Relaxed structures from a DFT study of interstitial Pt in Ge4SeS3 (P-1)

They can include metastable forms and reference structures, such as a clean host or a free molecule. Learned potentials proposed many of the starting structures, and made any amorphous part.

A periodic cell (Ge72PtS54Se18, charge +1, atomic moments summing to 0.7 μB), relaxed in r2SCAN+rVV10:
145
Lattice="6.8548 8.5378 -10.6638 6.9353 8.5062 10.6651 10.3842 -8.4173 -10.6642" pbc="T T T"
Ge 14.442 1.233 -17.543
Pt 15.826 0.129 -15.9
Ge 13.908 -0.91 -14.759
Ge 16.391 2.246 -14.753
Ge 13.023 4.827 -14.598
Ge 18.872 4.789 -14.634
Se 14.371 -3.374 -14.433
Se 13.12 2.304 -14.389
Se 18.928 2.268 -14.434
S 21.229 5.147 -14.334
S 15.405 5.15 -14.309
S 13.786 -0.545 -12.407
S 16.041 2.241 -12.373
S 11.459 -3.402 -12.264
S 18.35 5.102 -12.277
S 10.274 2.259 -12.219
S 12.56 5.089 -12.231
Ge 11.383 -0.979 -11.985
Ge 10.173 4.684 -11.957
Ge 15.968 4.678 -11.969
Ge 13.69 1.847 -11.948
Ge 12.528 7.5 -11.884
Ge 18.28 7.52 -11.928
Ge 10.493 -7.32 -9.487
Ge 8.153 3.901 -9.458
Ge 12.844 -4.525 -9.375
Ge 9.317 -1.717 -9.406
Ge 15.114 -1.667 -9.415
Ge 11.65 1.12 -9.356
Ge 17.431 1.146 -9.369
Ge 13.92 3.993 -9.415
Ge 19.693 3.999 -9.436
Ge 10.525 6.789 -9.382
Ge 22.027 6.8 -9.391
Ge 16.265 6.823 -9.35
S 10.441 -4.94 -9.067
S 12.731 -2.106 -9.11
S 15.039 0.756 -9.082
S 11.546 3.545 -9.084
S 17.32 3.575 -9.109
S 8.131 6.335 -9.15
S 19.666 6.431 -9.055
S 10.355 9.203 -9.051
S 16.138 9.243 -9.054
S 21.913 9.252 -9.093
S 9.262 0.694 -9.046
S 13.884 6.42 -9.049
S 5.299 6.306 -7.051
S 7.578 -4.999 -6.999
S 6.381 0.682 -7.011
S 12.169 0.695 -7.006
Se 8.621 3.553 -6.962
S 11.002 6.358 -7.027
S 16.818 6.384 -6.986
Se 7.474 9.145 -7.013
Se 9.804 -2.129 -6.909
Se 14.405 3.604 -6.935
Se 13.209 9.263 -6.939
Se 18.994 9.279 -6.944
Ge 7.706 6.593 -6.817
Ge 9.965 -4.633 -6.706
Ge 6.506 -1.708 -6.697
Ge 12.331 -1.712 -6.735
Ge 8.746 1.033 -6.688
Ge 14.539 1.074 -6.713
Ge 5.377 3.877 -6.719
Ge 11.134 3.952 -6.721
Ge 16.926 3.962 -6.734
Ge 13.364 6.737 -6.69
Ge 19.172 6.735 -6.699
Ge 9.989 9.628 -6.664
Ge 15.693 9.682 -6.689
Ge 14.221 -0.985 -3.951
Ge 5.111 1.853 -3.972
Ge 10.79 1.909 -3.954
Ge 16.588 1.922 -3.974
Ge 18.806 4.677 -3.952
Ge 9.584 7.601 -3.953
Ge 14.242 13.216 -3.969
Ge 8.408 -0.967 -3.896
Ge 7.198 4.673 -3.932
Ge 13.017 4.68 -3.936
Ge 15.376 7.594 -3.935
Ge 11.887 10.249 -3.946
Ge 17.562 10.389 -3.916
Se 9.72 5.064 -3.768
S 6.826 7.412 -3.777
Se 5.19 -0.662 -3.72
Se 10.932 -0.613 -3.732
Se 16.731 -0.6 -3.74
S 13.169 2.265 -3.677
S 18.958 2.287 -3.67
Se 15.53 5.064 -3.738
S 17.758 7.974 -3.661
Se 14.376 10.698 -3.717
S 16.614 13.587 -3.654
S 7.454 2.153 -3.633
S 12.094 7.882 -3.634
S 2.275 -0.64 -1.59
S 13.801 -0.572 -1.588
S 4.54 2.206 -1.616
S 10.312 2.242 -1.588
S 16.078 2.246 -1.614
S 12.608 5.067 -1.57
S 14.972 7.876 -1.565
S 11.437 10.72 -1.594
S 13.744 13.536 -1.61
S 8.055 -0.648 -1.526
S 6.873 4.967 -1.532
S 9.223 7.862 -1.55
Ge 6.787 7.446 -1.414
Ge 2.17 1.781 -1.325
Ge 7.919 1.797 -1.308
Ge 13.683 1.854 -1.346
Ge 4.496 4.618 -1.252
Ge 10.217 4.667 -1.288
Ge 16.014 4.668 -1.271
Ge 12.551 7.502 -1.317
Ge 9.074 10.267 -1.258
Ge 11.355 13.134 -1.322
Ge 13.693 15.953 -1.266
Ge 14.852 10.291 -1.228
Ge 5.862 1.137 1.237
Ge 11.612 1.182 1.18
Ge 13.93 3.982 1.242
Ge 10.457 6.808 1.221
Ge 8.181 3.948 1.283
Ge 12.787 9.601 1.28
S 5.794 3.545 1.609
S 11.563 3.582 1.605
S 8.085 6.366 1.562
S 13.875 6.368 1.596
S 10.405 9.224 1.603
S 12.706 12.021 1.56
S 2.945 3.484 3.655
S 8.697 3.537 3.659
Se 5.184 6.376 3.735
Se 10.935 6.421 3.727
S 7.549 9.161 3.654
Se 9.788 12.057 3.714
Ge 7.7 6.755 3.933
Ge 5.321 3.856 3.978
Ge 11.056 3.908 3.978
Ge 9.913 9.526 3.972
Ge 9.622 7.457 6.711

A periodic cell (Ge72PtS54Se18, charge +3, atomic moments summing to 0.7 μB), relaxed in r2SCAN+rVV10:
145
Lattice="6.8548 8.5378 -10.6638 6.9353 8.5062 10.6651 10.3842 -8.4173 -10.6642" pbc="T T T"
Ge 14.583 1.169 -17.405
Ge 18.835 4.88 -14.725
Ge 14.223 -0.848 -14.624
Ge 16.482 1.912 -14.639
Ge 13.023 4.754 -14.634
Se 18.997 2.311 -14.542
Se 14.38 -3.38 -14.398
S 15.385 5.199 -14.402
S 21.182 5.206 -14.352
S 16.601 -0.469 -14.335
Se 13.274 2.254 -14.251
S 18.273 5.211 -12.368
S 12.555 5.114 -12.269
S 11.474 -3.396 -12.221
S 13.778 -0.581 -12.236
S 10.301 2.279 -12.222
S 16.183 2.423 -12.22
Ge 15.878 4.888 -12.077
Ge 11.375 -0.973 -11.933
Ge 10.177 4.702 -11.948
Ge 12.505 7.527 -11.907
Ge 13.746 1.797 -11.729
Pt 18.088 2.842 -10.688
Ge 17.504 0.742 -9.474
Ge 8.086 3.991 -9.453
Ge 10.49 -7.336 -9.449
Ge 12.813 -4.525 -9.39
Ge 9.319 -1.672 -9.434
Ge 15.058 -1.676 -9.445
Ge 11.638 1.18 -9.381
Ge 13.902 4.032 -9.376
Ge 10.447 6.802 -9.384
Ge 22.057 6.825 -9.36
Ge 16.238 6.846 -9.332
S 10.425 -4.916 -9.087
S 12.708 -2.102 -9.107
S 9.272 0.744 -9.077
S 15.083 0.754 -9.121
S 11.511 3.578 -9.073
Ge 19.279 4.184 -9.058
S 8.053 6.406 -9.085
S 13.847 6.432 -9.066
S 19.612 6.454 -9.068
S 10.362 9.223 -9.122
S 21.91 9.236 -9.097
S 16.115 9.324 -9.068
S 16.998 4.019 -8.912
S 12.204 0.713 -7.053
S 7.571 -4.971 -7.03
Se 9.813 -2.063 -6.964
S 6.421 0.681 -7.014
Se 8.566 3.595 -6.97
S 5.216 6.339 -7.011
S 10.967 6.391 -7.022
Se 7.453 9.236 -6.967
Se 14.255 3.622 -6.87
S 16.68 6.564 -6.902
Se 13.227 9.271 -6.945
Se 19.006 9.317 -6.942
Ge 5.374 3.94 -6.755
Ge 9.966 9.618 -6.767
Ge 9.934 -4.588 -6.731
Ge 6.565 -1.718 -6.716
Ge 12.32 -1.685 -6.75
Ge 8.775 1.079 -6.71
Ge 14.56 1.093 -6.743
Ge 11.077 3.989 -6.713
Ge 7.593 6.717 -6.716
Ge 13.341 6.752 -6.703
Ge 15.736 9.684 -6.715
Ge 19.058 6.825 -6.618
Ge 16.659 4.184 -6.289
Ge 9.698 7.549 -4.056
Ge 8.4 -0.921 -3.985
Ge 14.196 -0.919 -3.975
Ge 5.037 1.894 -3.972
Ge 16.602 1.947 -3.965
Ge 10.813 1.951 -3.989
Ge 13.008 4.686 -3.963
Ge 15.436 7.643 -3.983
Ge 11.922 10.306 -4.042
Ge 14.204 13.252 -3.974
Ge 7.251 4.683 -3.95
Ge 18.814 4.726 -3.908
Ge 17.705 10.372 -3.91
Se 10.922 -0.565 -3.77
Se 16.714 -0.568 -3.755
Se 15.535 5.096 -3.756
Se 5.16 -0.634 -3.724
S 13.175 2.293 -3.651
S 18.959 2.323 -3.659
Se 9.765 5.055 -3.72
S 12.047 7.916 -3.681
Se 14.39 10.734 -3.704
S 7.398 2.287 -3.644
S 17.809 7.971 -3.632
S 16.556 13.625 -3.635
S 2.237 -0.615 -1.589
S 8.021 -0.564 -1.603
S 13.792 -0.539 -1.603
S 4.543 2.21 -1.612
S 10.309 2.254 -1.612
S 16.095 2.26 -1.611
S 6.859 5.111 -1.58
S 12.651 5.091 -1.589
S 9.156 7.925 -1.648
S 14.941 7.903 -1.606
Ge 9.203 10.234 -1.566
S 11.433 10.752 -1.631
S 13.656 13.583 -1.61
Ge 11.417 -0.917 -1.287
Ge 2.158 1.807 -1.299
Ge 7.926 1.855 -1.293
Ge 13.702 1.876 -1.296
Ge 6.737 7.506 -1.334
Ge 12.563 7.501 -1.306
Ge 11.281 13.222 -1.336
Ge 13.656 16.01 -1.261
Ge 4.478 4.624 -1.243
Ge 10.281 4.654 -1.228
Ge 16.052 4.655 -1.233
Ge 14.883 10.314 -1.213
Ge 5.883 1.131 1.229
Ge 11.601 1.192 1.232
Ge 8.229 3.906 1.315
Ge 13.972 3.97 1.293
Ge 10.531 6.756 1.268
Ge 12.825 9.6 1.305
S 5.835 3.54 1.597
S 11.591 3.591 1.613
S 8.155 6.324 1.587
S 13.886 6.388 1.581
S 10.472 9.163 1.604
S 12.643 12.03 1.557
S 2.953 3.487 3.626
S 7.586 9.168 3.581
S 8.72 3.557 3.679
Se 5.189 6.387 3.7
Se 10.99 6.407 3.75
Se 9.748 12.013 3.769
Ge 9.94 9.452 3.944
Ge 5.315 3.866 3.953
Ge 11.088 3.887 3.991
Ge 7.696 6.76 3.955
Ge 9.585 7.485 6.72

A periodic cell (Ge72PtS54Se18, charge +2), relaxed in r2SCAN+rVV10:
145
Lattice="6.8548 8.5378 -10.6638 6.9353 8.5062 10.6651 10.3842 -8.4173 -10.6642" pbc="T T T"
Se 17.812 0.836 -17.665
Ge 14.438 1.323 -17.192
Ge 13.13 4.746 -14.657
Ge 14.213 -0.898 -14.627
Ge 16.478 1.879 -14.624
Ge 18.91 4.762 -14.625
Se 14.359 -3.437 -14.441
S 16.598 -0.54 -14.385
Se 13.226 2.215 -14.411
S 15.503 5.094 -14.345
S 11.449 -3.442 -12.259
S 13.759 -0.599 -12.266
S 10.334 2.177 -12.275
S 16.093 2.249 -12.256
S 12.658 5.046 -12.281
S 18.389 5.097 -12.263
Ge 11.363 -1.012 -11.992
Ge 10.29 4.586 -12.018
Ge 15.991 4.672 -11.982
Ge 13.718 1.818 -11.916
Ge 12.55 7.463 -11.923
Ge 18.177 7.488 -11.906
Pt 22.536 7.471 -11.612
Ge 10.37 -7.237 -9.464
Ge 19.703 4.025 -9.511
Ge 12.802 -4.518 -9.382
Ge 9.273 -1.678 -9.444
Ge 15.074 -1.642 -9.426
Ge 11.646 1.118 -9.37
Ge 17.428 1.152 -9.377
Ge 8.244 3.672 -9.416
Ge 13.933 3.994 -9.441
Ge 10.724 6.787 -9.399
Ge 16.214 6.851 -9.389
Ge 21.741 7.267 -9.364
S 8.28 6.207 -9.166
S 10.394 -4.876 -9.07
S 12.705 -2.1 -9.114
S 9.25 0.734 -9.055
S 15.025 0.768 -9.092
S 11.555 3.548 -9.092
S 17.346 3.591 -9.127
S 13.844 6.415 -9.077
S 19.571 6.539 -9.137
S 10.379 9.178 -9.108
S 16.097 9.263 -9.091
S 21.759 9.528 -8.941
S 5.202 6.391 -7.307
S 6.353 0.726 -7.017
S 12.157 0.713 -7.014
Se 14.424 3.614 -6.958
S 10.985 6.363 -7.027
S 16.776 6.399 -7.037
Se 13.183 9.276 -6.962
S 7.507 -4.841 -6.949
Se 9.78 -2.052 -6.946
Se 8.638 3.573 -6.927
Ge 5.365 3.951 -6.856
Se 18.902 9.335 -6.905
Ge 12.292 -1.692 -6.751
Ge 16.939 3.99 -6.752
Ge 7.509 6.793 -6.765
Ge 9.897 -4.556 -6.676
Ge 6.499 -1.677 -6.71
Ge 8.728 1.037 -6.68
Ge 14.53 1.086 -6.73
Ge 11.159 3.954 -6.729
Ge 13.359 6.758 -6.699
Ge 19.109 6.815 -6.69
Ge 9.962 9.602 -6.738
Ge 15.687 9.661 -6.714
Ge 14.292 -1.122 -4.284
Ge 8.447 -1.044 -3.997
Ge 4.967 1.876 -3.963
Ge 10.733 1.908 -3.991
Ge 7.232 4.642 -3.964
Ge 13 4.719 -4.004
Ge 9.624 7.531 -3.987
Ge 15.424 7.537 -4.014
Ge 11.859 10.296 -3.964
Ge 17.653 10.295 -3.985
Ge 14.382 13.145 -4.011
Ge 16.511 1.853 -3.864
Ge 18.78 4.625 -3.945
Se 9.753 5.004 -3.761
Se 15.533 5.017 -3.78
Se 14.399 10.616 -3.795
Se 8.61 10.659 -3.752
Se 5.139 -0.651 -3.74
Se 10.925 -0.62 -3.738
S 7.343 2.24 -3.685
S 13.106 2.319 -3.747
S 11.992 7.88 -3.719
S 17.803 7.888 -3.695
S 10.912 13.509 -3.676
S 16.747 13.507 -3.725
S 18.902 2.204 -3.604
Se 16.577 -0.648 -3.297
S 13.605 -0.424 -1.862
S 8.033 -0.607 -1.626
S 4.487 2.19 -1.589
S 10.285 2.216 -1.62
S 15.973 2.315 -1.558
S 6.837 5.037 -1.607
S 12.614 5.067 -1.625
S 14.913 7.829 -1.65
S 9.135 7.85 -1.626
S 11.504 10.67 -1.611
S 14.082 13.145 -1.556
S 2.397 -0.756 -1.496
Ge 13.555 1.991 -1.404
Ge 6.745 7.465 -1.357
Ge 12.511 7.491 -1.354
Ge 2.118 1.767 -1.263
Ge 7.899 1.813 -1.334
Ge 4.451 4.624 -1.284
Ge 10.237 4.636 -1.275
Ge 15.976 4.726 -1.282
Ge 14.882 10.236 -1.293
Ge 9.145 10.273 -1.278
Ge 11.569 13.219 -1.314
Ge 14.368 15.244 -0.6
Ge 5.886 1.155 1.209
Ge 11.608 1.189 1.243
Ge 10.443 6.799 1.23
Ge 8.183 3.947 1.292
Ge 13.938 4.018 1.323
Ge 12.786 9.548 1.265
S 12.761 11.987 1.5
S 5.795 3.562 1.581
S 11.554 3.602 1.586
S 8.068 6.367 1.562
S 13.83 6.431 1.577
S 10.391 9.22 1.566
S 2.949 3.465 3.634
Se 9.804 12.08 3.647
S 8.698 3.534 3.66
Se 10.924 6.433 3.728
S 7.541 9.175 3.667
Se 5.19 6.384 3.759
Ge 7.71 6.769 3.921
Ge 9.918 9.541 3.932
Ge 5.32 3.831 3.955
Ge 11.071 3.903 3.958
Ge 9.6 7.352 6.701

A periodic cell (Ge72PtS54Se18), relaxed in r2SCAN+rVV10:
145
Lattice="6.8548 8.5378 -10.6638 6.9353 8.5062 10.6651 10.3842 -8.4173 -10.6642" pbc="T T T"
Ge 14.691 0.768 -17.242
Pt 15.226 2.913 -16.158
Ge 14.187 -0.878 -14.601
Ge 18.825 4.838 -14.612
Ge 16.594 1.806 -14.497
Ge 12.964 4.828 -14.514
Se 14.387 -3.395 -14.405
Se 18.984 2.279 -14.415
S 16.593 -0.508 -14.342
Se 13.167 2.277 -14.327
S 15.374 5.141 -14.29
S 21.199 5.156 -14.326
S 16.069 2.281 -12.264
S 11.473 -3.411 -12.226
S 13.747 -0.578 -12.222
S 10.285 2.243 -12.247
S 12.547 5.103 -12.171
S 18.339 5.114 -12.233
Ge 11.347 -0.99 -11.944
Ge 10.149 4.661 -11.933
Ge 15.966 4.729 -11.947
Ge 12.515 7.536 -11.875
Ge 18.295 7.542 -11.891
Ge 13.687 1.815 -11.848
Ge 10.508 -7.338 -9.392
Ge 9.306 -1.693 -9.398
Ge 15.088 -1.665 -9.4
Ge 8.14 3.955 -9.437
Ge 13.914 4.003 -9.396
Ge 19.696 4.028 -9.407
Ge 10.488 6.774 -9.378
Ge 16.242 6.827 -9.351
Ge 22.021 6.873 -9.355
Ge 12.802 -4.528 -9.346
Ge 11.633 1.138 -9.344
Ge 17.434 1.156 -9.322
S 12.713 -2.101 -9.059
S 9.259 0.727 -9.061
S 15.038 0.76 -9.063
S 11.536 3.561 -9.07
S 17.315 3.584 -9.072
S 8.101 6.368 -9.1
S 13.853 6.422 -9.064
S 19.634 6.443 -9.057
S 10.383 9.197 -9.109
S 16.153 9.237 -9.07
S 10.412 -4.958 -8.964
S 21.945 9.309 -8.984
S 12.161 0.731 -6.996
S 6.359 0.754 -7.027
S 5.269 6.283 -7.017
S 10.987 6.376 -7.012
S 16.753 6.404 -7.002
S 6.974 -4.492 -6.909
Se 9.795 -2.127 -6.91
Se 8.616 3.575 -6.943
Se 14.392 3.609 -6.913
Se 7.537 9.158 -6.934
Se 13.219 9.267 -6.944
Se 19.049 9.296 -6.904
Ge 5.391 3.878 -6.765
Ge 6.612 -1.778 -6.73
Ge 12.278 -1.667 -6.702
Ge 8.707 1.047 -6.701
Ge 14.533 1.079 -6.697
Ge 11.117 3.971 -6.707
Ge 16.904 4.001 -6.708
Ge 7.645 6.633 -6.73
Ge 13.358 6.746 -6.7
Ge 19.116 6.777 -6.695
Ge 10.038 9.576 -6.741
Ge 15.718 9.702 -6.717
Ge 10.36 -4.629 -6.552
Ge 8.441 -0.979 -3.967
Ge 5.05 1.881 -3.967
Ge 10.828 1.899 -3.967
Ge 16.594 1.928 -3.951
Ge 7.294 4.626 -3.974
Ge 9.663 7.528 -3.976
Ge 15.41 7.566 -3.965
Ge 11.889 10.288 -3.975
Ge 17.6 10.332 -3.97
Ge 14.23 13.229 -3.965
Ge 14.227 -0.97 -3.941
Ge 13.053 4.654 -3.944
Ge 18.809 4.696 -3.936
Se 5.195 -0.645 -3.707
Se 10.961 -0.632 -3.724
Se 16.738 -0.601 -3.728
S 7.422 2.234 -3.654
S 13.197 2.252 -3.652
S 18.965 2.293 -3.655
Se 9.798 5.01 -3.728
Se 15.562 5.042 -3.723
S 12.028 7.893 -3.66
S 17.783 7.932 -3.65
Se 14.379 10.697 -3.728
S 16.6 13.586 -3.632
S 2.272 -0.641 -1.584
S 8.042 -0.6 -1.577
S 13.82 -0.578 -1.565
S 4.556 2.205 -1.599
S 10.34 2.202 -1.598
S 16.106 2.24 -1.582
S 6.866 5.059 -1.608
S 12.66 5.053 -1.576
S 9.158 7.857 -1.602
S 14.932 7.886 -1.596
S 11.451 10.718 -1.608
S 13.734 13.541 -1.597
Ge 2.167 1.784 -1.298
Ge 7.958 1.818 -1.285
Ge 13.716 1.846 -1.287
Ge 6.787 7.455 -1.269
Ge 12.548 7.473 -1.284
Ge 11.348 13.144 -1.306
Ge 4.488 4.619 -1.248
Ge 10.288 4.616 -1.222
Ge 16.03 4.657 -1.229
Ge 9.107 10.261 -1.219
Ge 14.855 10.295 -1.226
Ge 13.686 15.963 -1.238
Ge 5.894 1.122 1.223
Ge 11.675 1.148 1.268
Ge 8.208 3.918 1.306
Ge 10.519 6.756 1.296
Ge 12.825 9.612 1.313
Ge 13.952 3.986 1.406
S 5.797 3.537 1.541
S 11.515 3.554 1.54
S 13.856 6.465 1.533
S 12.693 12.058 1.533
S 8.128 6.355 1.582
S 10.427 9.181 1.586
S 8.656 3.529 3.628
S 3.032 3.443 3.656
Se 5.209 6.361 3.734
S 7.563 9.162 3.678
Se 9.802 12.034 3.73
Se 11.017 6.356 3.774
Ge 5.396 3.824 3.914
Ge 11.166 3.812 3.949
Ge 7.714 6.747 3.945
Ge 9.948 9.51 3.949
Ge 9.624 7.451 6.714

A periodic cell (Ge32PtS24Se8, charge +2), relaxed in r2SCAN+rVV10 with forces of up to 0.20 eV/Å left:
65
Lattice="2.3529 -11.3034 -0.0003 -11.5463 -0.0593 -0.0006 -3.515 2.8268 -10.6645" pbc="T T T"
Ge -1.099 -7.374 -9.543
Ge -8.034 -1.819 -9.453
Ge -6.926 -7.407 -9.41
Ge -10.284 -4.655 -9.358
Ge -4.578 -4.632 -9.426
Ge -13.741 -1.915 -9.439
Ge -11.394 1.027 -9.351
Ge -5.676 0.961 -9.438
S -3.465 -7.869 -9.157
S -12.707 -5.064 -9.085
S -6.96 -5.008 -9.059
S -4.603 -2.25 -9.126
S -10.406 -2.23 -9.098
S -13.767 0.52 -9.141
S -8.055 0.616 -9.1
S -9.27 -7.862 -8.971
S -5.072 0.543 -7.088
Se -0.629 -7.882 -6.99
Ge -3.998 -7.339 -6.956
S -9.821 -5.002 -6.968
S -4.001 -5.047 -7.009
S -10.87 0.589 -7.007
Se -6.356 -7.812 -6.917
Se -1.735 -2.189 -6.915
Se -7.528 -2.132 -6.948
Ge -5 -1.846 -6.752
Ge -2.682 0.864 -6.818
Ge -1.589 -4.698 -6.73
Ge -7.441 -4.639 -6.668
Ge -10.748 -1.831 -6.72
Ge -8.495 0.917 -6.728
Ge -9.665 -7.376 -6.551
Pt -2.56 -8.335 -5.354
Ge -2.045 -6.261 -4.077
Ge -11.07 -3.858 -3.986
Ge -8.934 -1.087 -3.98
Ge -9.905 -9.534 -3.937
Ge -7.771 -6.725 -3.914
Ge -5.317 -3.827 -3.933
Ge -3.115 -1.097 -3.948
Ge -3.795 -9.642 -3.754
Se -11.043 -6.385 -3.773
Se -12.151 -0.75 -3.763
Se -6.394 -0.727 -3.8
S -7.519 -9.142 -3.653
Se -5.276 -6.34 -3.731
S -8.701 -3.479 -3.674
S -1.451 -9.588 -3.647
S -2.923 -3.561 -3.63
S -4.595 -9.135 -1.655
S -2.355 -6.384 -1.657
S -8.165 -6.298 -1.578
S -5.804 -3.502 -1.576
S -0.012 -3.489 -1.609
S -9.264 -0.68 -1.612
S 1.244 -9.121 -1.536
S -3.434 -0.741 -1.532
Ge -7.021 -9.588 -1.347
Ge -4.714 -6.692 -1.265
Ge 1.026 -6.686 -1.267
Ge -8.219 -3.865 -1.308
Ge -2.393 -3.94 -1.287
Ge -11.645 -1.136 -1.278
Ge -1.112 -9.59 -1.188
Ge -5.816 -1.109 -1.192

A periodic cell (Ge32PtS24Se8, charge +2), relaxed in r2SCAN+rVV10 with forces of up to 0.14 eV/Å left:
65
Lattice="2.3529 -11.3034 -0.0003 -11.5463 -0.0593 -0.0006 -3.515 2.8268 -10.6645" pbc="T T T"
Ge -12.295 1.561 -10.07
Pt -11.226 -0.484 -9.729
Ge -6.839 -7.499 -9.459
Ge -1.2 -7.326 -9.419
Ge -10.324 -4.764 -9.385
Ge -4.504 -4.57 -9.351
Ge -13.732 -1.561 -9.449
Ge -7.793 -1.929 -9.263
Ge -5.667 1.003 -9.336
S -9.329 -7.761 -9.169
S -3.536 -7.86 -9.086
S -6.898 -5.089 -9.094
S -12.732 -4.972 -9.08
S -8.02 0.493 -9.076
S -2.734 0.902 -9.121
S -4.693 -2.187 -9.034
S -10.178 -2.403 -8.841
S -10.953 0.385 -7.462
Se -6.445 -7.918 -6.973
S -9.741 -5.123 -7.013
S -4.012 -5.03 -6.997
Se -1.8 -2.05 -6.955
Se -0.719 -7.66 -6.899
S -5.23 0.629 -6.943
Se -7.463 -2.278 -6.754
Ge -8.673 0.845 -6.807
Ge -9.745 -7.505 -6.68
Ge -3.915 -7.463 -6.718
Ge -7.35 -4.834 -6.714
Ge -1.648 -4.589 -6.705
Ge -4.949 -1.786 -6.666
Ge -2.892 1.137 -6.64
Ge -10.886 -1.807 -6.487
Ge -5.142 -3.952 -4.169
Ge -4.158 -9.528 -3.975
Ge -7.605 -6.781 -3.98
Ge -1.897 -6.732 -3.955
Ge -8.688 -1.231 -4.019
Ge -3.085 -1.106 -4.009
Ge -9.965 -9.444 -3.907
Ge -11.042 -3.86 -3.856
Se -5.093 -6.464 -3.766
Se -12.127 -0.672 -3.785
S -1.773 -9.147 -3.672
Se -10.915 -6.371 -3.702
S -2.808 -3.508 -3.715
Se -6.282 -0.757 -3.669
S -7.561 -9.179 -3.64
S -8.633 -3.558 -3.391
S -5.514 -3.616 -1.749
S -4.631 -9.201 -1.595
S -2.25 -6.334 -1.579
S -3.448 -0.669 -1.602
S 1.119 -9.083 -1.539
S -7.988 -6.382 -1.531
S -0.049 -3.42 -1.544
S -9.412 -0.584 -1.519
Ge -1.284 -9.538 -1.305
Ge -7.038 -9.406 -1.287
Ge -7.714 -4.106 -1.32
Ge -2.418 -3.916 -1.306
Ge -0.322 -1.014 -1.278
Ge -4.619 -6.786 -1.232
Ge -10.475 -6.726 -1.193
Ge -5.753 -1.221 -1.196

A periodic cell (Ge32PtS24Se8, charge +1, atomic moments summing to 0.7 μB), relaxed in r2SCAN+rVV10 with forces of up to 0.11 eV/Å left:
65
Lattice="2.3529 -11.3034 -0.0003 -11.5463 -0.0593 -0.0006 -3.515 2.8268 -10.6645" pbc="T T T"
Ge -8.045 -1.746 -9.534
Ge -6.79 -7.456 -9.435
Ge -1.066 -7.426 -9.429
Ge -4.42 -4.62 -9.382
Ge -5.727 1.067 -9.393
Ge -10.165 -4.782 -9.256
Ge -11.426 0.978 -9.332
S -9.182 -7.927 -9.088
S -3.454 -7.816 -9.086
S -6.813 -5.021 -9.099
S -10.403 -2.344 -9.057
S -4.559 -2.169 -9.053
Ge -2.324 -1.605 -9.135
S -8.121 0.655 -9.081
S -12.582 -5.068 -8.983
S -13.859 0.641 -9.025
S -3.939 -5.015 -7.025
Se -7.52 -2.177 -7.01
S -10.915 0.565 -6.987
S -5.209 0.677 -7.006
Se -6.327 -7.815 -6.93
Se -0.549 -7.767 -6.925
S -9.633 -5.119 -6.943
Se -1.738 -2.134 -6.818
Ge -9.547 -7.536 -6.707
Ge -3.809 -7.424 -6.706
Ge -7.249 -4.69 -6.719
Ge -10.76 -1.813 -6.661
Ge -8.53 0.955 -6.688
Ge -1.595 -4.686 -6.619
Ge -5.064 -1.706 -6.643
Ge -2.859 1.042 -6.605
Ge -7.638 -6.826 -4.054
Ge -9.894 -9.572 -3.992
Ge -8.889 -1.166 -3.955
Ge -4.199 -9.483 -3.944
Ge -1.917 -6.741 -3.94
Ge -11.093 -3.889 -3.945
Ge -5.407 -3.821 -3.925
Ge -3.15 -1.055 -3.922
Se -5.142 -6.345 -3.801
S -7.51 -9.274 -3.739
S -1.806 -9.141 -3.652
Se -10.921 -6.414 -3.73
S -3.03 -3.46 -3.665
Se -12.168 -0.783 -3.741
Se -6.385 -0.71 -3.739
S -8.728 -3.594 -3.6
S -7.861 -6.881 -1.661
S 1.136 -9.223 -1.583
S -4.675 -9.121 -1.583
S -2.329 -6.282 -1.603
S -0.106 -3.485 -1.611
S -9.276 -0.756 -1.609
S -3.497 -0.647 -1.554
S -5.866 -3.472 -1.537
Ge -7.077 -9.514 -1.323
Ge -1.256 -9.544 -1.301
Ge -10.455 -6.899 -1.345
Ge -4.744 -6.71 -1.304
Ge -2.475 -3.877 -1.333
Ge -11.645 -1.136 -1.273
Ge -8.31 -3.483 -1.21
Ge -5.866 -1.063 -1.242
Pt -8.901 -5.541 -0.033

A periodic cell (Ge32PtS24Se8, charge +1, atomic moments summing to 0.7 μB), relaxed in r2SCAN+rVV10:
65
Lattice="2.3529 -11.3034 -0.0003 -11.5463 -0.0593 -0.0006 -3.515 2.8268 -10.6645" pbc="T T T"
Ge -13.786 -1.796 -9.514
Ge -6.835 -7.465 -9.435
Ge -1.027 -7.499 -9.434
Ge -10.198 -4.657 -9.367
Ge -4.491 -4.663 -9.397
Ge -8.046 -1.771 -9.44
Ge -11.446 0.997 -9.372
Ge -5.724 1.012 -9.428
S -9.21 -7.888 -9.088
S -3.419 -7.902 -9.088
S -12.588 -5.12 -9.135
S -6.858 -5.036 -9.057
S -4.614 -2.215 -9.085
S -13.852 0.582 -9.066
S -8.106 0.637 -9.06
S -10.388 -2.235 -9.029
S -9.688 -5.073 -6.998
S -3.873 -5.071 -7.042
Se -1.746 -2.217 -7.008
S -10.957 0.626 -6.992
S -5.138 0.586 -6.992
Se -6.339 -7.795 -6.929
Se -0.551 -7.841 -6.916
Se -7.525 -2.169 -6.914
Ge -5.138 -1.716 -6.868
Ge -1.473 -4.761 -6.81
Ge -9.568 -7.492 -6.7
Ge -3.816 -7.477 -6.699
Ge -7.329 -4.723 -6.699
Ge -2.743 0.948 -6.699
Ge -8.587 0.993 -6.666
Ge -10.797 -1.76 -6.619
Pt -3.758 -2.811 -5.218
Ge -9.913 -9.518 -3.966
Ge -7.715 -6.788 -3.965
Ge -11.207 -3.832 -3.97
Ge -5.684 -3.818 -4.033
Ge -3.246 -0.694 -4.034
Ge -4.122 -9.445 -3.934
Ge -2.02 -6.663 -3.912
Ge -8.911 -1.15 -3.914
Se -11.042 -6.358 -3.78
Se -5.233 -6.284 -3.778
S -2.354 -3.952 -3.776
Se -12.236 -0.734 -3.767
S -7.534 -9.181 -3.667
Se -6.445 -0.648 -3.682
S -1.745 -9.211 -3.637
S -8.616 -3.53 -3.63
S -5.722 -3.485 -1.674
S -4.642 -9.11 -1.587
S 1.148 -9.121 -1.604
S -8.1 -6.358 -1.607
S 0.056 -3.471 -1.553
S -9.319 -0.682 -1.577
S -3.507 -0.735 -1.629
S -2.307 -6.374 -1.513
Ge -2.382 -3.894 -1.404
Ge -1.237 -9.581 -1.317
Ge -7.033 -9.55 -1.315
Ge -10.489 -6.754 -1.306
Ge -4.704 -6.699 -1.253
Ge -8.146 -3.937 -1.319
Ge -0.137 -1.063 -1.268
Ge -5.861 -1.091 -1.228
